DFT results

TiTaC2 (titanium tantalum carbide) (No. 12), under uniaxial strain of +1.5% in the [001] direction by r2SCAN → maximum first-shell bond length around carbon 2.259 Å, average transverse strain -0.300 %
TaNb3C2N2 (No. 25), biaxially strained by -1.5% in the (100) plane by PBE → maximum first-shell bond length around carbon 2.218 Å, lattice strain perpendicular to the (100) planes 1.013 %
Nb2CSi (No. 59), at p = 4 GPa by r2SCAN → maximum first-shell bond length around carbon 2.388 Å, relative volume variation -2.037 %
silicon carbide (No. 51), at p = 8 GPa by r2SCAN → maximum first-shell bond length around carbon 1.555 Å, relative volume variation -5.120 %
Zr3CN2 (C2/m), +1% uniaxial strain along [100] by PBE → maximum first-shell bond length around carbon 2.338 Å, average transverse strain -0.231 %
Zr5CN4 (No. 12), biaxially strained by +1% in the (100) plane by r2SCAN → maximum first-shell bond length around carbon 2.307 Å, lattice strain perpendicular to the (100) planes -0.624 %
Ti3Nb2C2N3 (No. 44), biaxially strained by -2.25% in the (001) plane by r2SCAN → maximum first-shell bond length around carbon 2.175 Å, lattice strain perpendicular to the (001) planes 1.744 %
Ta3NbTi2C6 (tantalum niobium titanium carbide) (No. 5), at p = 20 GPa by PBE → maximum first-shell bond length around carbon 2.210 Å, relative volume variation -5.795 %
HfTi3CN (No. 38), under uniaxial strain of -1% in the [100] direction by PBEsol → maximum first-shell bond length around carbon 2.230 Å, average transverse strain 0.227 %
Ta3Nb2C5 (tantalum niobium carbide) (No. 12), under uniaxial strain of -1% in the [010] direction by r2SCAN → maximum first-shell bond length around carbon 2.267 Å, average transverse strain 0.238 %
Nb4CN3 (No. 6), biaxially strained by -1.5% in the (100) plane by PBE → maximum first-shell bond length around carbon 2.559 Å, lattice strain perpendicular to the (100) planes 2.120 %
Ti3CN2 (No. 71), biaxially strained by +2.4% in the (010) plane by r2SCAN → maximum first-shell bond length around carbon 2.159 Å, lattice strain perpendicular to the (010) planes -0.981 %
SnSi5C6 (No. 5), biaxially strained by +2.4% in the (100) plane by r2SCAN → maximum first-shell bond length around carbon 2.149 Å, lattice strain perpendicular to the (100) planes -0.639 %
Ta2TiC3 (tantalum titanium carbide) (No. 12), under uniaxial strain of -4.5% in the [100] direction by PBEsol → maximum first-shell bond length around carbon 2.243 Å, average transverse strain 0.889 %
Hf3Zr2C5 (hafnium zirconium carbide) (No. 12), under uniaxial strain of -1.6% in the [001] direction by PBE → maximum first-shell bond length around carbon 2.343 Å, average transverse strain 0.359 %
GeC5Si2 (No. 8), under uniaxial strain of +1% in the [100] direction by r2SCAN → maximum first-shell bond length around carbon 2.015 Å, average transverse strain -0.102 %
ζ-Fe2N-type ditungsten carbide, under uniaxial strain of +0.8% in the [001] direction by PBEsol → maximum first-shell bond length around carbon 2.115 Å, average transverse strain -0.235 %
TaWTi6C8 (P2/m), -1.5% uniaxial strain along [010] by PBEsol → maximum first-shell bond length around carbon 2.189 Å, average transverse strain 0.330 %
Ti8CN3 (No. 21), biaxially strained by +3.6% in the (001) plane by r2SCAN → maximum first-shell bond length around carbon 2.113 Å, lattice strain perpendicular to the (001) planes -2.517 %
PbSi3CGe3 (Pmm2) by PBEsol → maximum first-shell bond length around carbon 2.032 Å
Ta5NbC6 (C2/m), +0.8% uniaxial strain along [100] by r2SCAN → maximum first-shell bond length around carbon 2.260 Å, average transverse strain -0.201 %
Ti2Hf3Nb2C7 (Imm2) by PBEsol → maximum first-shell bond length around carbon 2.294 Å
ZrTaC2 (zirconium tantalum carbide) (No. 25), biaxially strained by -0.75% in the (001) plane by PBEsol → maximum first-shell bond length around carbon 2.338 Å, lattice strain perpendicular to the (001) planes 0.451 %
Ge2SiC (No. 25), at p = 3 GPa by PBEsol → maximum first-shell bond length around carbon 2.024 Å, relative volume variation -2.700 %